Calculations on BiInTeO6 (P312) with r2SCAN yield an average volume per atom of 13.8 Å3/atom.
With r2SCAN+rVV10, we obtain for the (111) surface of Cs2TlAlF6 (Fm-3m) a semilocal ionisation potential IP = E_vac − E_V of 5.87 eV and a semi-local DFT electron affinity (EA) of -0.12 eV.
Calculations on ordered Ta0.5Nb0.5O2F (Pnma) with r2SCAN+rVV10 yield a net magnetization of 0.00 μB/atom.
With r2SCAN, we obtain for PaPtSn (F-43m) (remark: the magnetic order is undecided) a net magnetization of 0.33 μB/atom.
Calculations on BaRu2Sb2 (P4/nmm) with r2SCAN+rVV10 yield a net magnetization of 0.00 μB/atom.
Calculations on Bi12RhTa2ReO28 (P1) with HSE06 yield an average volume per atom of 14.9 Å3/atom.
With the study of doping limits (r2SCAN, against HSE06's band edges), we obtain for TeO3 (R-3c) a p-type pinning level E_pin − E_VBM of 1.03 eV and an n-type doping limit (E_CBM − E_F) of -2.06 eV.
Calculations on a (021)-oriented Cs2Rb2PdTe2Cl2 surface (Cmcm) with r2SCAN+rVV10 (remark: may be polar) yield an E_surf of 0.41 J m⁻².
With r2SCAN+rVV10, we obtain for CsHf12In3Bi3 (C2/m) an average volume per atom of 24.6 Å3/atom.
With r2SCAN, we obtain for Li2MgMo6Se8 (P1) an average volume per atom of 19.9 Å3/atom.
Calculations on Rb2WSe4 (Pnma) with HSE06 yield a net magnetization of 0.00 μB/atom.
With r2SCAN+D4, we obtain for V2O5 (Pnma) a net magnetization of 0.00 μB/atom.
With r2SCAN, we obtain for LiLuMg6 (P-43m) a calculated density of 2.92 g cm⁻³, an energy relative to the most stable decomposition products of 45 meV atom⁻¹, a cohesive energy of the solid of 2.02 eV per atom and a DOS(E_F) of 0.55 per eV per atom.
With the study of adsorption in BEEF-vdW (on RPBE's structures), we obtain for the (100) surface of PtGa (P213) (slab: large) a BEEF-vdW error estimate for E_ads(O) of 0.62 eV, a BEEF-vdW uncertainty in the adsorption energy of CO of 0.14 eV and a σ_BEEF-vdW(ΔE_ads(O) − ΔE_ads(CO)) of 0.71 eV.
With r2SCAN, we obtain for Ba3Si2O7 (P63/mmc) a net magnetization of 0.00 μB/atom.
With r2SCAN, we obtain for Ni4TiGeRe4Te2O28 (P312) a compression modulus of 50 GPa.